PBEsol on r2SCAN geometries run on interstitial Ni in amorphous Zn2SiO4, q = 0, cell-to-cell mean (remark: not checked against measurements; a learned potential made the glass; charge or spin leaves the guest in some cells) finished: migration barrier over 10 Å from the lowest-energy site = 1.80 eV
HSE06-D3(BJ)//r2SCAN+rVV10 run on (0001) surface of α-Al2O3, hydroxylated with 15.3 bridging OH per nm², reaction O-H* + BEt3 → O-BEt2* + C2H6 (first ligand exchange), cell area 1.37 nm² (remark: not checked against measurements; other bonds change too) finished: final-state energy with the by-product desorbed, referenced to the isolated reactants = -1.30 eV, energy of the adsorbed products relative to the separated reactants, prior to desorption = -1.61 eV, ΔE for desorption of the volatile product = 0.31 eV
r²SCAN run on wurtzite ZnO, phosphorus-on-oxygen substitution (P_O), M_tot = 1 μ_B at q = +6, M_tot = 0 μ_B at q = +5 (remark: it has rearranged away from the named sites; the same atoms are lower as another defect; an unsure charge correction; one vibration describes it poorly; one charge would lose its carrier to a band; from an extrapolated curve; such values missed their lab check) finished: Huang–Rhys S of the final charge state +6 after a vertical transition at the geometry of charge state +5 = 63
PBEsol ΔSCF on r2SCAN+rVV10 geometries run on clean silicon (111) surface with its 2×2 adatom–rest-atom reconstruction, surface Si atom (bonded to 3 Si, and to Zr of the adsorbate; 0.3 Å above the adsorbate-free surface's top heavy atom) beside reacted ZrCl4 (split into Cl3Zr (on Si) and Cl (on Si)), surface coverage 0.65 nm⁻² (remark: its lab check passed, but had no case like this; the real surface's full reconstruction is left out; other products may be lower) finished: Si 2p3/2 binding energy (referenced to the vacuum level of the adsorbate-free surface, calibrated to one measured line) = 104.57 eV, XPS chemical shift of Si 2p3/2 from the substrate component = 0.35 eV
HSE06 on r2SCAN+rVV10 geometries run on polar orthorhombic (Pca21) Hf0.5Zr0.5O2 with Al on 3.12% of the cation sites, Gd on 3.12% of the cation sites and compensating vacancies on 1.56% of the O sites, stress-free, one quasi-random Hf15Zr15AlGdO63 cell, uniform polarization reversal through the tetragonal structure (remark: not checked against measurements) finished: ΔEsw (switching barrier) = 37.8 meV per formula unit
r2SCAN-D4/SMD//B3LYP-D4 run on NH3-mediated Al–N bond scission in the AlN model cluster Al(OH)2(H2O)-NHAl(OH)2(H2O) in water, 3 additional explicit waters, etchant concentration 1 mol/L, via initial coordination of the entering group to the metal (remark: this method missed its lab check; includes the metal's uptake of water; the metal may hold too few waters; forms with a further bridge, which can be much lower, were left out) finished: Gibbs free energy of the intermediate (bond intact, new non-water ligand on the metal) relative to the separated reactants at 25 °C = -19.6 kJ/mol, ΔG(isolated reactants → transition state 2) for cleavage of the Al–N bond at 25 °C = 31.2 kJ/mol, ΔG of the product complex vs. separated reactants (25 °C) = -64.0 kJ/mol
r²SCAN run on S on As's site with added H near the interface of Al2O3 on As-terminated In0.5Ga0.5As(001), top interface Al2O3/In0.5Ga0.5As(001) with As termination, no. 1, 4.0 Å on the In0.5Ga0.5As side (remark: one site in one model; not checked against measurements) finished: ΔE_rxn for passivation at EF = (EC + EV)/2 of In0.5Ga0.5As (molecular H2 reservoir, negative = exothermic) = 0.50 eV
HSE06 on r2SCAN+rVV10 geometries run on 180° domain wall of (010) orientation in Hf0.5Zr0.5O2 in its polar orthorhombic Pca2_1 structure, with the tetragonal pattern reversed and the polar layers in register, which is locally Pbca, cations ordered in planes that alternate along c (remark: not checked against measurements) finished: domain wall formation energy per unit area = -12.2 mJ/m²
harmonic transition-state theory on rev-vdW-DF2 run on cleavage of Al(CH3)ClI* into Al(CH3)Cl* + I* on a D0₂₃ ZrAl3(110) slab terminated by Al (remark: this method missed its lab check on barriers; no saddle, as the path falls straight to the products) finished: log10 of the rate constant of the forward reaction in s⁻¹ at 200 °C = 13.0, log10 of the rate constant of the forward reaction in s⁻¹ at 300 °C = 13.0, log10 of the rate constant of the forward reaction in s⁻¹ at 400 °C = 12.9, log10(k_rev/s⁻¹) at 300 °C, per site at unit coverages = 11.0, reactive sticking coefficient at 300 °C (log10) = 0.0
r²SCAN run on a-InGaZnO4 (cooling rate 3 K/ps), Ga atom (bonded to 4 O; 3.42 Å from the defect) at an O vacancy (charge 0; the missing O was bonded to 2 In and 2 Zn; nearest metals In at 1.9 Å, In at 1.9 Å, Zn at 2.2 Å, Zn at 2.3 Å and Ga at 3.4 Å) (remark: such values missed their lab check; a learned potential made the glass) finished: nuclear quadrupole coupling constant C_Q of ⁷¹Ga = -15.9 MHz, electric-field-gradient (EFG) asymmetry η = 0.63
r²SCAN run on amorphous In2O3, O atom (neighbours In at 2.21 Å (which has 6 O), In at 2.28 Å (6 O), In at 2.30 Å (5 O), In at 2.32 Å (4 O); 2.46 Å from the defect) at an O vacancy with one H 3.3 Å away (charge 0; as H on metal; the missing O was bonded to 3 In; the metals nearest to the vacant site are In at 1.6 Å, In at 2.1 Å, In at 2.4 Å, In at 3.1 Å and In at 3.8 Å) (remark: a learned potential made the glass; this form is never the stable one in HSE06) finished: s-like net spin within the atom's PAW radius = 0.005 electrons, p-projected spin density integrated over the atomic PAW sphere = 0.055 electrons
optB88-vdW//rev-vdW-DF2 run on splitting of adsorbed SiH3I into adsorbed SiH2I and one hydrogen adatom on the silicon-terminated (210) face of HfSi (axis lengths b < c < a) (remark: not checked against measurements) finished: reaction energy relative to isolated adsorbed species, without coadsorbate interactions = 0.03 eV